Calculated properties

SevenNet-0 (machine-learned potential) gives Zr2LaKO6 in #123 (remark: without LO-TO splitting) a highest optical phonon frequency at Γ of 743 cm⁻¹.